Computed values

[r²SCAN] InNbO3 in Fd-3m, No. 227, (111) surface: surface energy per unit area = 0.78 J m⁻²
[r²SCAN+rVV10] AgMgGaSe3 in I-42d, No. 122: density ρ = 4.87 g/cm³, formation energy ΔE_cp relative to the most competing phases = 19 meV/atom, cohesion energy = 3.50 eV atom⁻¹
[r²SCAN] alpha-diniobium carbide in Pnma, No. 62: λ⟨ω²⟩ (r2SCAN, with any SOC correction) = 229 meV², α²F-weighted log-average phonon energy from r2SCAN, including any correction for SOC = 26.0 meV
[HSEsol] BiAl(BO3)2 in R-3, No. 148: computed lowest direct bandgap = 5.77 eV, density ρ = 5.89 g/cm³, formation energy ΔE_cp relative to the most competing phases = 30 meV/atom
[r²SCAN] HfZr2N4 in Pnma, No. 62, temperature: 300: phonon thermal conductivity κ_ph in the direction where it is highest, from the Boltzmann equation with r2SCAN at 300 K = 9.47 W/(m·K), isotopically pure average lattice thermal conductivity at 300 K (r2SCAN, BTE) = 5.13 W/(m·K), four-phonon contribution to the total scattering rate of heat-carrying phonons at 300 K (BTE, r2SCAN) = 7.6 %, MFP below which phonons contribute 50% of κ_lat at 300 K (r²SCAN, BTE) = 11.3 nm, κ_lat along the a axis at 300 K from the phonon Boltzmann equation in r2SCAN = 2.55 W/(m·K), κ_ph(300 K) parallel to b from the Peierls–Boltzmann equation at the r²SCAN level = 9.47 W/(m·K)
[HSE06] calcite lutetium borate: total (electronic + ionic) dielectric constant = 11.1
[the Boltzmann equation for a metal (r²SCAN, scaled by Ziman's formula, with PBEsol's spin-orbit correction)] Hf4C2N in C2/m, No. 12: phonon contribution to the electrical resistivity at 77 K (Ziman formula) = 3.87 micro-ohm cm
[harmonic phonons in HSE06 (with PBEsol+U's Born charges)] sodium ferrate(IV) (Na4FeO4) in P-1, No. 2: average phonon frequency (HSE06) = 288 cm^-1, HSE06 zero-point energy = 53.6 meV/atom, HSE06-calculated lowest vibrational frequency among modes that double the unit cell (negative for an unstable mode) = 52 cm^-1, phonon ω_max (HSE06) = 740 cm^-1, Fe mean force constant ⟨F⟩ from HSE06 = 488.2 N/m
[AMSET without the carriers' screening of phonons (r²SCAN's bands fitted to HSE06's, with spin-orbit coupling)] InSiTe3 in P-31m: electron drift mobility μ computed using AMSET at a carrier density of 10¹⁹ cm⁻³ and 600 K = 39 cm² V⁻¹ s⁻¹
[Ziman's formula (on r²SCAN's electron-phonon coupling, with PBEsol's spin-orbit correction)] YPtGa3 in I4mm, No. 107: relative increase in electron-phonon resistivity with temperature at 300 K in r²SCAN (spin-orbit correction included, if any) = 0.347 % per K
[r²SCAN] Ti3Mn in Immm, No. 71, (010) surface, NM calculation: surface energy per unit area = 2.26 J m⁻²
[a calculation of effective masses (r²SCAN on HSE06+D3's structure, without spin-orbit coupling)] zinc chloride (ZnCl2) in I-42d, No. 122: absolute CBM offset between spin channels = 0.00 eV, energy separation to the next conduction band at the CBM = 2.14 eV, minimum splitting between the top two valence bands near the VBM = 0.00 eV, effective hole mass m_h* along the direction of smallest mass = 1.96 m_0, highest hole effective mass in any crystal direction = 2.03 m_0, energy separation between the VBM and the opposite-spin valence band edge = 0.00 eV